Calculated properties

Calculations on Rh₄Mg₃As in I4/mmm with DFT-r2SCAN yield a bulk modulus B_0 of 151 GPa. With DFT-r2SCAN, we obtain for La₃SbO₇ in Cmcm a bulk modulus B_0 of 129 GPa. Calculations on Y2AsS in R-3m with r2SCAN+rVV10 yield a bulk modulus B_0 of 91 GPa. Calculations on GaCu₂Y₃ in P-3m1 with DFT-r2SCAN yield a bulk modulus B_0 of 73 GPa.